Computed values

## NaMg2InSe4 [Ama2]
PBEsol results
volume per atom: 28.1 Å³/atom

## ordered GeS0.5Te0.5 [Amm2]
r²SCAN+rVV10 results
volume per atom: 24.0 Å³/atom